{"formula": "aqueous-phase [MoCl₂(OH)₃(H₂O)]−", "case": "distorted octahedral, triplet", "xc": "ωB97M-V/SMD//B3LYP-D4 with no outer waters", "ε_HOMO [eV]": -8.244, "orbital energy of the possibly diffuse LUMO [eV]": 0.525, "implicit solvation energy [kJ/mol]": -273.2, "molecular dipole moment referenced to the center of mass [D]": 6.30}
{"formula": "wurtzite CdS", "sg": "P6₃mc", "case": "point defect Cr_Cd, using elemental reference phases for the atomic chemical potentials", "xc": "r2SCAN+rVV10 with HSE06 band edges", "remark": "not checked against measurements", "formation energy with the Fermi level at midgap [eV]": 0.61, "energetically most favorable charge state, Fermi level halfway between VBM and CBM [e]": 1}
{"formula": "SiC", "sg": "P6₃mc", "case": "Cu_i at the (0001) double Shockley stacking fault (2SSF) of type (6,2), 4H polytype, Zhdanov symbol read towards the Si-terminated face, charge state q = +1", "xc": "r2SCAN (VASP)", "remark": "not checked against measurements; uncertain by about 0.01 eV from the potential step across the fault", "ΔE_seg (most stable site in or adjacent to the polar fault vs. the side where the guest is lower in energy, < 0 if bound) [eV]": 0.009}
{"formula": "MFM capacitor at V = 0 (film: Pca21 ZrO₂ (001), both electrodes: WN (0001) with N termination)", "case": "sharp-interface monodomain model, 8 cation planes, WN (NiAs prototype) strained to the film's in-plane cell, cubic fluorite reference for P", "xc": "r2SCAN+rVV10", "remark": "not checked against measurements; the electrode is strained by up to 6.8%; an electrode reconstructed", "zero-field surface-normal polarization of the local structure at mid-thickness (cubic fluorite taken as P = 0) [μC cm⁻²]": 76.8, "D-field in the middle of the film [μC cm⁻²]": 81.3, "mid-film strain along the film normal, referenced to bulk with identical in-plane lattice constants [%]": -1.0}
{"formula": "silylated a-SiO₂ (OSiMe3: 2.1 nm⁻², OH: 2.1 nm⁻²)", "case": "etch step (*O)3Si(OH) + HCl(g) → (*O)2SiCl(OH) + *OH (HCl breaking the Si-O back bond), four-coordinate Si site, Si-O = 1.61/1.61/1.62/1.65 Å in the initial state, 1.65 Å bond dissociates, 1.45 nm² periodic cell", "xc": "r2SCAN+rVV10", "remark": "one patch of a glass that a learned potential made; one site of one small amorphous model; the reference surface relaxed to a lower form; charges from the smooth valence density", "atoms-in-molecules charge on the reacting oxygen atom in the transition structure [e]": -1.54, "atoms-in-molecules charge on the reacting silicon atom in the transition structure [e]": 3.16, "atoms-in-molecules charge on the reacting chlorine atom in the transition structure [e]": -0.71, "atoms-in-molecules charge on the reacting hydrogen atom in the transition structure [e]": 0.67}
{"formula": "amorphous In-Ga-O with In:Ga = 1:1", "case": "O atom (bonded to 1 In and 2 Ga; 3.33 Å from the defect) at an O vacancy (charge +2; the missing O was bonded to 2 In and 1 Ga; nearest metals In at 2.1 Å, In at 2.4 Å, Ga at 2.6 Å, Ga at 3.6 Å and In at 3.7 Å)", "xc": "r²SCAN", "remark": "such values missed their lab check; a learned potential made the glass; includes a lasting rearrangement of the glass", "electric quadrupole coupling constant C_Q of the O-17 nucleus [MHz]": 6.20, "quadrupolar asymmetry": 0.21}
{"formula": "InP", "sg": "F-43m", "case": "ordered alloy with C on 1 of 8 P sites, neutral In8P7C cell of symmetry F-43m, in tension along [111], other stresses relaxed", "xc": "RPBE", "true stress at 13.4% elongation [GPa]": 8.97, "true stress at 15% elongation [GPa]": 8.77, "true stress at 17.5% elongation [GPa]": 6.76}
{"formula": "the gas-phase reaction Ru(EtCp)Et(CO)2 → Ru(EtCp)H(CO)2 + C2H4", "xc": "ωB97M(2)//PBE0-D3(BJ)", "remark": "not checked against measurements", "ΔrH(298 K) [kJ/mol]": 67.3}